| compound | case | functional | remark | segregation energy from the same sort of site in bulk CuAl2 (negative if bound) (most stable site) [eV] |
|---|---|---|---|---|
| Zn on the Al site at the (112)[1-10] symmetric tilt grain boundary of θ-CuAl2 | segregant areal density 1.21 nm^-2 | GGA-PBEsol | not checked against measurements; may include another fault beside the boundary; a lower structure may exist | -0.32 |